Task: estimate the r2SCAN meta-GGA result for a Zn atom (bonded to 4 O; 3.37 Å from the defect) at interstitial H (charge +1; as a hydroxyl; nearest metals Zn at 2.3 Å, Zn at 2.4 Å, Zn at 2.4 Å, Zn at 2.6 Å and Zn at 2.7 Å) in amorphous oxide with a metal composition of In:Ga:Zn = 1:1:4 (remark: not checked against measurements; a learned potential made the glass; includes a lasting rearrangement of the glass; without the cell's charged background, about 0.2 eV higher per unit of positive charge; with the core hole its sign may differ).
Answer: initial-state Zn 1s core-level binding energy shift relative to the Zn average in the defect-free film -0.18 eV and initial-state contribution to the Zn 1s binding energy shift, referenced to the same atom with no defect present -0.06 eV

Task: estimate the r2SCAN meta-GGA result for a Zn atom (bonded to 4 O; 3.06 Å from the defect) at interstitial H (charge -1; as H on metal; nearest metals In at 1.8 Å, In at 2.8 Å, Zn at 3.1 Å, Ga at 3.1 Å and Zn at 3.3 Å) in InGaZnO4 (amorphous, quench rate = 270 K/ps) (remark: not checked against measurements; a learned potential made the glass; usually not the lowest form at this charge; without the cell's charged background, about 0.2 eV higher per unit of positive charge; with the core hole its sign may differ).
Answer: initial-state Zn 1s core-level binding energy shift relative to the Zn average in the defect-free film 0.09 eV and initial-state contribution to the Zn 1s binding energy shift, referenced to the same atom with no defect present -0.13 eV

Q: What does r2SCAN meta-GGA give for a Zn atom (bonded to 4 O; to 5 O without the defect; 3.71 Å from the defect) at an O vacancy (charge +2; the missing O was bonded to 1 In and 3 Zn; nearest metals Zn at 2.1 Å, In at 2.2 Å, Zn at 2.3 Å, Zn at 2.4 Å and In at 3.4 Å) in amorphous InZnO_x (In/Zn = 1/3) (remark: not checked against measurements; a learned potential made the glass; includes a lasting rearrangement of the glass; without the cell's charged background, about 0.2 eV higher per unit of positive charge; with the core hole its sign may differ)?
A: The initial-state Zn 1s core-level binding energy shift relative to the Zn average in the defect-free film is -0.03 eV and the initial-state contribution to the Zn 1s binding energy shift, referenced to the same atom with no defect present is 0.45 eV.

Task: estimate the r2SCAN meta-GGA result for a Zn atom (neighbours O at 1.81, 1.89 and 2.21 Å; H at 1.75 Å; nearest metal Ga at 2.73 Å; 1.75 Å from the defect) at an O vacancy holding two H (charge +2; as one H on metal and a hydroxyl; the missing O was bonded to 1 In and 3 Zn; nearest metals Zn at 2.0 Å, Zn at 2.0 Å, In at 2.1 Å, Zn at 2.4 Å and Zn at 3.6 Å) in amorphous oxide with a metal composition of In:Ga:Zn = 1:1:2 (remark: not checked against measurements; a learned potential made the glass; without the cell's charged background, about 0.2 eV higher per unit of positive charge; with the core hole its sign may differ).
Answer: initial-state Zn 1s core-level binding energy shift relative to the Zn average in the defect-free film 0.76 eV and initial-state contribution to the Zn 1s binding energy shift, referenced to the same atom with no defect present 0.98 eV

Task: estimate the r2SCAN meta-GGA result for a Zn atom (bonded to 5 O; 2.76 Å from the defect) at interstitial H (charge +1; as a hydroxyl; nearest metals Zn at 2.2 Å, Zn at 2.3 Å, In at 2.4 Å, Zn at 2.8 Å and In at 2.9 Å) in amorphous InZnO_x (In/Zn = 1/1) (remark: not checked against measurements; a learned potential made the glass; without the cell's charged background, about 0.2 eV higher per unit of positive charge; with the core hole its sign may differ).
Answer: initial-state Zn 1s core-level binding energy shift relative to the Zn average in the defect-free film -0.50 eV and initial-state contribution to the Zn 1s binding energy shift, referenced to the same atom with no defect present 0.15 eV

Q: What does r2SCAN meta-GGA give for a Zn atom (bonded to 4 O; 2.66 Å from the defect) at interstitial H (charge +1; as a hydroxyl; nearest metals Zn at 2.5 Å, In at 2.5 Å, Zn at 2.7 Å, In at 2.8 Å and Ga at 3.5 Å) in amorphous oxide with a metal composition of In:Ga:Zn = 3:1:2 (remark: not checked against measurements; a learned potential made the glass; includes a lasting rearrangement of the glass; without the cell's charged background, about 0.2 eV higher per unit of positive charge; with the core hole its sign may differ)?
A: The initial-state Zn 1s core-level binding energy shift relative to the Zn average in the defect-free film is -0.20 eV and the initial-state contribution to the Zn 1s binding energy shift, referenced to the same atom with no defect present is -0.23 eV.

Q: What does r2SCAN meta-GGA give for a Zn atom (bonded to 5 O; 2.50 Å from the defect) at an O vacancy (charge +2; the missing O was bonded to 1 In, 1 Ga and 2 Zn; nearest metals In at 2.4 Å, Zn at 2.5 Å, Zn at 2.8 Å, Ga at 3.0 Å and Ga at 3.3 Å) in amorphous oxide with a metal composition of In:Ga:Zn = 1:3:2 (remark: not checked against measurements; a learned potential made the glass; without the cell's charged background, about 0.2 eV higher per unit of positive charge; with the core hole its sign may differ)?
A: The initial-state Zn 1s core-level binding energy shift relative to the Zn average in the defect-free film is 0.45 eV and the initial-state contribution to the Zn 1s binding energy shift, referenced to the same atom with no defect present is 0.26 eV.

Task: estimate the r2SCAN meta-GGA result for a Zn atom (bonded to 3 O; to 4 O without the defect; 2.79 Å from the defect) at an O vacancy (charge +2; the missing O was bonded to 2 In and 2 Zn; nearest metals In at 2.2 Å, In at 2.3 Å, Zn at 2.4 Å, Zn at 2.8 Å and Zn at 3.0 Å) in amorphous In-Ga-Zn oxide (In:Ga:Zn = 3:1:1) (remark: not checked against measurements; a learned potential made the glass; without the cell's charged background, about 0.2 eV higher per unit of positive charge; with the core hole its sign may differ).
Answer: initial-state Zn 1s core-level binding energy shift relative to the Zn average in the defect-free film 0.71 eV and initial-state contribution to the Zn 1s binding energy shift, referenced to the same atom with no defect present 0.78 eV

Task: estimate the r2SCAN meta-GGA result for a Zn atom (neighbours O at 1.98, 1.99, 2.15 and 2.16 Å; H at 1.74 Å; nearest metal Zn at 2.60 Å; 1.74 Å from the defect) at interstitial H (charge -1; as H on metal; nearest metals Zn at 1.7 Å, Zn at 1.7 Å, Zn at 1.8 Å, In at 2.9 Å and Zn at 3.3 Å) in amorphous oxide with a metal composition of In:Ga:Zn = 5:1:6 (remark: not checked against measurements; a learned potential made the glass; usually not the lowest form at this charge; includes a lasting rearrangement of the glass; without the cell's charged background, about 0.2 eV higher per unit of positive charge; with the core hole its sign may differ).
Answer: initial-state Zn 1s core-level binding energy shift relative to the Zn average in the defect-free film 0.49 eV and initial-state contribution to the Zn 1s binding energy shift, referenced to the same atom with no defect present 0.43 eV

Task: estimate the r2SCAN meta-GGA result for a Zn atom (bonded to 5 O; 2.79 Å from the defect) at interstitial H (charge -1; as a hydroxyl; nearest metals In at 2.6 Å, Zn at 2.7 Å, In at 2.7 Å, In at 2.7 Å and Zn at 2.8 Å) in amorphous InZnO_x (In/Zn = 2/1) (remark: not checked against measurements; a learned potential made the glass; it may ionize in a larger cell; metals trap two of the electrons, and in HSE06 such forms are almost never as stable as charge +1; without the cell's charged background, about 0.2 eV higher per unit of positive charge; with the core hole its sign may differ).
Answer: initial-state Zn 1s core-level binding energy shift relative to the Zn average in the defect-free film -0.55 eV and initial-state contribution to the Zn 1s binding energy shift, referenced to the same atom with no defect present 0.07 eV

Q: What does r2SCAN meta-GGA give for a Zn atom (bonded to 4 O; 3.17 Å from the defect) at interstitial H (charge +1; as a hydroxyl; nearest metals Zn at 2.3 Å, Zn at 2.4 Å, Zn at 2.5 Å, Zn at 2.7 Å and Zn at 3.0 Å) in amorphous Ga-Zn oxide (Ga:Zn = 1:5) (remark: not checked against measurements; a learned potential made the glass; without the cell's charged background, about 0.2 eV higher per unit of positive charge; with the core hole its sign may differ)?
A: The initial-state Zn 1s core-level binding energy shift relative to the Zn average in the defect-free film is -0.34 eV and the initial-state contribution to the Zn 1s binding energy shift, referenced to the same atom with no defect present is 0.04 eV.

Task: estimate the r2SCAN meta-GGA result for a Zn atom (bonded to 4 O; 2.95 Å from the defect) at interstitial H (charge -1; as a hydroxyl; nearest metals Zn at 2.5 Å, Ga at 2.5 Å, In at 2.8 Å, Zn at 2.8 Å and In at 3.0 Å) in amorphous In-Ga-Zn oxide (In:Ga:Zn = 2:2:1) (remark: not checked against measurements; a learned potential made the glass; metals trap two of the electrons, and in HSE06 such forms are almost never as stable as charge +1; without the cell's charged background, about 0.2 eV higher per unit of positive charge; with the core hole its sign may differ).
Answer: initial-state Zn 1s core-level binding energy shift relative to the Zn average in the defect-free film 0.09 eV and initial-state contribution to the Zn 1s binding energy shift, referenced to the same atom with no defect present 0.10 eV

Q: What does r2SCAN meta-GGA give for a Zn atom (bonded to 4 O; to 5 O without the defect; 3.94 Å from the defect) at interstitial H (charge -1; as H on metal; nearest metals Zn at 1.7 Å, In at 1.8 Å, In at 2.7 Å, Zn at 3.3 Å and In at 3.4 Å) in amorphous oxide with a metal composition of In:Ga:Zn = 1:3:6 (remark: not checked against measurements; a learned potential made the glass; usually not the lowest form at this charge; without the cell's charged background, about 0.2 eV higher per unit of positive charge; with the core hole its sign may differ)?
A: The initial-state Zn 1s core-level binding energy shift relative to the Zn average in the defect-free film is -0.54 eV and the initial-state contribution to the Zn 1s binding energy shift, referenced to the same atom with no defect present is -0.14 eV.

Q: What does r2SCAN meta-GGA give for a Zn atom (bonded to 4 O; 3.61 Å from the defect) at an O vacancy (charge +2; the missing O was bonded to 2 In and 2 Zn; nearest metals In at 1.8 Å, Zn at 2.2 Å, Zn at 2.5 Å, In at 2.9 Å and Zn at 3.2 Å) in amorphous InZnO_x (In/Zn = 1/5) (remark: not checked against measurements; a learned potential made the glass; without the cell's charged background, about 0.2 eV higher per unit of positive charge; with the core hole its sign may differ)?
A: The initial-state Zn 1s core-level binding energy shift relative to the Zn average in the defect-free film is -0.12 eV and the initial-state contribution to the Zn 1s binding energy shift, referenced to the same atom with no defect present is 0.14 eV.

Task: estimate the r2SCAN meta-GGA result for a Zn atom (neighbours O at 1.91, 1.97, 2.01 and 2.07 Å; nearest metal Zn at 3.07 Å) in amorphous oxide with a metal composition of In:Ga:Zn = 5:1:3 (defect-free quenched configuration #4) (remark: not checked against measurements; a learned potential made the glass).
Answer: initial-state Zn 1s core-level binding energy shift relative to the Zn average in the defect-free film -0.25 eV

Q: What does r2SCAN meta-GGA give for a Zn atom (bonded to 4 O; 3.15 Å from the defect) at interstitial H (charge +1; as a hydroxyl; nearest metals Zn at 2.4 Å, In at 2.5 Å, Ga at 2.5 Å, Ga at 2.5 Å and Zn at 2.6 Å) in amorphous oxide with a metal composition of In:Ga:Zn = 2:1:2 (remark: not checked against measurements; a learned potential made the glass; without the cell's charged background, about 0.2 eV higher per unit of positive charge; with the core hole its sign may differ)?
A: The initial-state Zn 1s core-level binding energy shift relative to the Zn average in the defect-free film is 0.60 eV and the initial-state contribution to the Zn 1s binding energy shift, referenced to the same atom with no defect present is 0.19 eV.

Task: estimate the r2SCAN meta-GGA result for a Zn atom (bonded to 3 O; to 4 O without the defect; 1.91 Å from the defect) at an O vacancy (charge 0; the missing O was bonded to 1 In, 2 Ga and 1 Zn; nearest metals Ga at 1.6 Å, In at 1.6 Å, Zn at 1.9 Å, Ga at 3.2 Å and Ga at 3.2 Å) in amorphous oxide with a metal composition of In:Ga:Zn = 1:2:1 (remark: not checked against measurements; a learned potential made the glass; includes a lasting rearrangement of the glass; with the core hole its sign may differ).
Answer: initial-state Zn 1s core-level binding energy shift relative to the Zn average in the defect-free film 0.32 eV and initial-state contribution to the Zn 1s binding energy shift, referenced to the same atom with no defect present 0.74 eV

Task: estimate the r2SCAN meta-GGA result for a Zn atom (bonded to 5 O; to 4 O without the defect; 3.25 Å from the defect) at an O vacancy holding two H (charge +2; as one H on metal and a hydroxyl; the missing O was bonded to 1 In, 1 Ga and 2 Zn; nearest metals In at 1.8 Å, Zn at 2.0 Å, Zn at 2.2 Å, Ga at 2.4 Å and Zn at 3.6 Å) in amorphous oxide with a metal composition of In:Ga:Zn = 2:1:1 (remark: not checked against measurements; a learned potential made the glass; without the cell's charged background, about 0.2 eV higher per unit of positive charge; with the core hole its sign may differ).
Answer: initial-state Zn 1s core-level binding energy shift relative to the Zn average in the defect-free film 0.10 eV and initial-state contribution to the Zn 1s binding energy shift, referenced to the same atom with no defect present -0.22 eV

Task: estimate the r2SCAN meta-GGA result for a Zn atom (bonded to 4 O; 2.84 Å from the defect) at an O vacancy (charge +2; the missing O was bonded to 2 Ga and 2 Zn; nearest metals Ga at 1.8 Å, Ga at 2.4 Å, Zn at 2.5 Å, Zn at 2.8 Å and Zn at 2.8 Å) in amorphous Ga-Zn oxide (Ga:Zn = 1:1) (remark: not checked against measurements; a learned potential made the glass; includes a lasting rearrangement of the glass; without the cell's charged background, about 0.2 eV higher per unit of positive charge; with the core hole its sign may differ).
Answer: initial-state Zn 1s core-level binding energy shift relative to the Zn average in the defect-free film 0.07 eV and initial-state contribution to the Zn 1s binding energy shift, referenced to the same atom with no defect present -0.15 eV

Q: What does r2SCAN meta-GGA give for a Zn atom (bonded to 4 O; 3.39 Å from the defect) at an O vacancy holding one H (charge +1; as H on metal; the missing O was bonded to 2 In, 1 Ga and 1 Zn; nearest metals In at 2.1 Å, Ga at 2.1 Å, In at 2.2 Å, Zn at 2.4 Å and Zn at 3.4 Å) in amorphous In-Ga-Zn oxide (In:Ga:Zn = 4:1:1) (remark: not checked against measurements; a learned potential made the glass; without the cell's charged background, about 0.2 eV higher per unit of positive charge; with the core hole its sign may differ)?
A: The initial-state Zn 1s core-level binding energy shift relative to the Zn average in the defect-free film is 0.20 eV and the initial-state contribution to the Zn 1s binding energy shift, referenced to the same atom with no defect present is -0.15 eV.